First-principles data

CaCdZnS3 in P3m1 by DFT (PBE) → hole eff. mass (directional harmonic avg.) 0.678 m0, polycrystalline shear modulus in the Voigt-Reuss-Hill approximation 6.31 GPa, VRH Young's modulus 18.15 GPa, elastic modulus C11 68.59 GPa, elastic modulus C12 38.95 GPa
ordered GeS0.5Se0.5 in P21/m, +0.75% uniaxial deformation along [010] by DFT (LDA) → hole eff. mass (directional harmonic avg.) 0.337 m0, strain energy 0.251 meV/atom, uniaxial stress (+ tensile, − compressive) 0.541 GPa